[rev-vdW-DF2] isolated rhenium adatom on an unsupported 2H-WSe2 monolayer (remark: the same atoms are lower as another defect; not checked against measurements): charge-neutral formation energy, hcp Re reference = 5.85 eV
[HSE] F on S's site beside a vacancy of S in the same plane in free-standing monolayer 2H-WS2 (remark: not checked against measurements): formation energy in the neutral charge state with gas-phase F2 and α-S as references = 2.98 eV
[r²SCAN+rVV10] CH3 substituting for Se in freestanding monolayer 2H-MoSe2 (remark: the same atoms are lower as another defect; not checked against measurements): formation energy when neutral (from graphite, H2 gas and solid Se) = 2.79 eV
[rev-vdW-DF2] Mo-substitutional Ga in freestanding ML 2H-MoTe2 (remark: not checked against measurements): formation energy when neutral (from solid Ga and bcc Mo) = 2.93 eV